- Al₂GaN₄Sc in P3m1: revPBE V/N 12.2 Å^3/atom
- HgPbS₂ in R3m: r2SCAN+rVV10 V/N 26.7 Å^3/atom
- Si₁₁Sn in C222, under biaxial strain of +1.6% in the (001) plane, other dimensions fixed: SevenNet-0 (machine-learned potential) strain energy per atom 4.831 meV atom⁻¹, direction-averaged in-plane stress σip (positive for tension) 2.826 GPa
- ordered Sn₀.₂₅Ge₀.₁₂₅Si₀.₆₂₅ in Cm, +2% strain along the [100] axis, no transverse cell relaxation: PBEsol average nearest-neighbor distance 2.450 Å, smallest first-neighbour distance of silicon 2.391 Å, first-shell Si bond distance (max.) 2.592 Å
- AgCdGaPt in F-43m: SCAN density of electronic states g(E) within roughly 0.2 eV on either side of the Fermi level 0.305 states/eV per atom, mean carrier speed at the Fermi energy 10.85 10⁵ m/s
- SnGe in F-43m, at 2 GPa: PBEsol lattice parameter a 6.039 Å, density ρ 5.771 g cm⁻³, average nearest-neighbor distance 2.615 Å, smallest first-neighbour distance of germanium 2.615 Å, first-shell Ge bond distance (max.) 2.615 Å, dilatation ΔV/V -3.407 %
- BNbRu in P-62m, +3% strain along the [11-20] axis, no transverse cell relaxation: PW91 density of electronic states g(E) within roughly 0.2 eV on either side of the Fermi level 0.679 states/eV per atom
- ZrSnSe2Te2 in P2/m: PBEsol (remark: doubtful: it includes the strain energy of another functional's geometry) formation energy per atom -0.66 eV/atom
- O₃W in Cmcm: PBE (remark: doubtful) calculated energy band gap 1.54 eV [experimental value: O3W (P21/c): band gap 2.7 eV (indirect)]
- InSbPAs in Pmm2, on the lattice of InGaPAs: SCAN density of electronic states g(E) within roughly 0.2 eV on either side of the Fermi level 0.442 states/eV per atom
- 4H-CSi, +2.4% shear deformation between [11-20] and [1-100]: EDIP (force field) strain energy per atom 2.860 meV atom⁻¹, shearing stress (τ) 3.657 GPa
- rutile NbO₂ in P4₂/mnm, at 8 gigapascals: PW91 density of electronic states g(E) within roughly 0.2 eV on either side of the Fermi level 0.462 states/eV per atom
- ordered Hf₀.₇₅Ti₀.₂₅N in Pm-3m: PET-OMat-S (machine-learned potential) arithmetic mean of the Voigt and Reuss shear moduli 144.4 GPa, VRH-averaged elastic modulus E 365.6 GPa, elastic stiffness c11 530.6 GPa, elastic stiffness c12 125.6 GPa, elastic stiffness c44 114.8 GPa, Poisson's ratio (Voigt–Reuss–Hill average) 0.266
- O₄VW in P2/m, -0.75% [001] uniaxial strain: PBE magnetic moment per atom 0.00 μ_B/atom
- LiNbO₄Zn in P4₁22, +1.6% [001] uniaxial strain: GLLB-SC directionally averaged hole effective mass (harmonic mean) 2.541 m_e
- CdS₃Zn₂ in P3m1, biaxial ε∥ = +1.6%, (0001) plane: PBEsol calculated smallest valence-to-conduction band gap at the same k-point 1.402 eV